Calculated properties

- the reaction HCOOH* → HCO* + OH* on Ru(0001) precovered with 1.9 (MeCp) per nm², 1.59 nm² cell: RPBE//rev-vdW-DF2 (remark: the clean surface's cell may differ in width) coverage-induced shift of the transition-state energy from its clean-surface value, both relative to the gas phase 0.10 eV